According to N12, Zn5S4Se (Imm2) has a hole mass (harmonic mean over directions) of 0.436 m_e.
According to DFT-r2SCAN, Ag8SF6 (R-3) ((10-10) in-plane biaxial strain of +1%) (remark: without LO-TO splitting) has a highest zone-center phonon frequency of 354 cm-1.
At the DFT-r2SCAN level, Ba4RhAsBrCl (P2/m) (uniaxial [010] strain of +2%, laterally clamped) shows an energy relative to the unstrained cell of 2.334 meV/atom and a uniaxial stress, positive in tension of 1.022 GPa.
According to MS2, L11 PtCu (R-3m) has a density of states within about 0.2 eV of the Fermi level of 0.422 states/eV per atom and a mean Fermi velocity of 7.472 10⁵ m/s.
According to rev-vdW-DF2, silicon carbide (SiC) (Cmmm) ((001) in-plane biaxial strain of -0.8%) has an energy relative to the unstrained cell of 1.680 meV/atom and a mean in-plane stress, positive in tension of -2.273 GPa.
According to DFT-HSE06, rock-salt ZnO (Fm-3m) (-0.5% uniaxial strain along [001]) has a computed band gap of 2.69 eV. As measured, unstrained ZnO (P63mc) has a band gap of 3.2 eV (300 K).
According to DFT-r2SCAN, La2Co5PtAl4 (Cmmm) (remark: doubtful) has a bulk modulus of 63 GPa.
According to DFT-HSE06, Ga3AlPSb3 (Amm2) (on the lattice of Ga3AlPAs3) has a computed band gap of 0.61 eV.
At the PET-OMAD-S (machine-learned potential) level, B3NP2 (Imm2) (under uniaxial strain of +2.4% in the [001] direction) shows a mean lattice thermal conductivity at 300 K of 127.5 W/(m K) and a mean lattice thermal conductivity at 300 K with a single isotope of each element of 133.6 W/(m K).
According to r²SCAN+D3(BJ), ilmenite-type zinc metagermanate has a formation energy of -1.83 eV/atom.
According to DFT-r2SCAN, GaAl3As2BiSb (Cm) has a mean electron effective mass of 0.09 m_e.
According to DFT-r2SCAN, VTaNbC3 (P-3m1) has a formation energy of -0.64 eV/atom.
According to SG4, Au2SnSTe2 (P3m1) (fixed In2SnSTe2 cell) (remark: doubtful: a control may not isolate what it is meant to, or may not be quite as described) has a density of states within about 0.2 eV of the Fermi level of 0.556 states/eV per atom.
According to DFT-PBEsol, Hg5S4Te (P3m1) has a volume of 27.1 Å³/atom.
At the r²SCAN+SOC level, TaHfSi (Fmmm) shows a density of states within about 0.2 eV of the Fermi level of 0.545 states/eV per atom.
According to MS-B86bl, Zr3Si (Pm-3n) has a volume of 20.1 Å³/atom.